Computed values

1. 1T-ZrS2: rev-vdW-DF2 crystallographic density Dx 3.83 g cm⁻³, energy above the convex hull of competing phases -40 meV per atom; vs experiment: density = 3.87 g/cm³ (C6 (CdI2 type), 298 K)
2. β-GaS: r2SCAN+rVV10 crystallographic density Dx 3.91 g cm⁻³, energy above the convex hull of competing phases -92 meV per atom, E_coh per atom 3.83 eV/atom; vs experiment: density = 3.86 g/cm³ (298 K)
3. LaIr2As2 (P4/nmm): r2SCAN meta-GGA crystallographic density Dx 11.97 g cm⁻³, energy above the convex hull of competing phases 9 meV per atom, E_coh per atom 5.68 eV/atom, total DOS at the Fermi energy 0.46 per eV per atom
4. Cd2BeTe3 (Imm2): r2SCAN meta-GGA crystallographic density Dx 5.59 g cm⁻³, energy above the convex hull of competing phases 32 meV per atom, E_coh per atom 2.63 eV/atom
5. marcasite-type FeP2 (Pnnm): r2SCAN meta-GGA crystallographic density Dx 5.19 g cm⁻³, energy above the convex hull of competing phases -37 meV per atom, E_coh per atom 4.25 eV/atom; vs experiment: density = 5.11 g/cm³ (loellingite, 298 K)
6. NbOCl3 (P-421m): r2SCAN+rVV10 crystallographic density Dx 3.14 g cm⁻³, energy above the convex hull of competing phases -20 meV per atom, E_coh per atom 4.69 eV/atom; vs experiment: NbOCl3 (P42/mnm): density = 3.05 g/cm³
7. ThRuIn (Pnma): r2SCAN meta-GGA crystallographic density Dx 11.00 g cm⁻³, energy above the convex hull of competing phases 32 meV per atom, E_coh per atom 5.43 eV/atom, total DOS at the Fermi energy 0.50 per eV per atom
8. CsSb4O6I (P6/mmm): optB86b-vdW crystallographic density Dx 4.96 g cm⁻³
9. Cu2LiI3 (Imm2): r2SCAN+rVV10 crystallographic density Dx 5.04 g cm⁻³, energy above the convex hull of competing phases 32 meV per atom, E_coh per atom 2.93 eV/atom
10. rock-salt CaPo: r2SCAN+rVV10 crystallographic density Dx 6.02 g cm⁻³, energy above the convex hull of competing phases -429 meV per atom, E_coh per atom 3.96 eV/atom; vs experiment: density = 6.04 g/cm³ (halite type)
11. Dy2ZrS5 (Pnma): r2SCAN meta-GGA crystallographic density Dx 5.90 g cm⁻³, energy above the convex hull of competing phases -10 meV per atom
12. Li2TeO4 (P2): r2SCAN meta-GGA crystallographic density Dx 4.50 g cm⁻³, E_coh per atom 4.06 eV/atom; vs experiment: Li2TeO4 (tetragonal, distorted inverse spinel, P4122): density = 4.48 g/cm³ (measured density)